Computed values

Crystal  Symmetry  Theory  Result  measured
ZrPt3S3Se5  No. 6  r2SCAN+D3(BJ)  cell length a 6.227 Å; lattice parameter b 3.665 Å; lattice parameter c 11.42 Å; ρ 7.439 g/cm3; average nearest-neighbour interatomic distance 2.460 Å; β angle of the conventional unit cell 91.45 degrees  -
TiSe2  R-3m  r2SCAN+rVV10  cell length a 3.538 Å; lattice parameter c 18.85 Å; ρ 5.017 g/cm3; average nearest-neighbour interatomic distance 2.550 Å  TiSe2 (hexagonal, P-3m1): density 5.26 g/cm³
LuMoO4Br  No. 2  HSE06  cell length a 5.961 Å; lattice parameter b 6.569 Å; lattice parameter c 6.942 Å; ρ 5.667 g/cm3; average nearest-neighbour interatomic distance 1.977 Å; shortest O–X distance (X in the first shell) 1.736 Å  -
RbNa2CuS2  No. 139  HSE06  cell length a 4.876 Å; lattice parameter c 13.84 Å; ρ 2.615 g/cm3; average nearest-neighbour interatomic distance 2.561 Å  -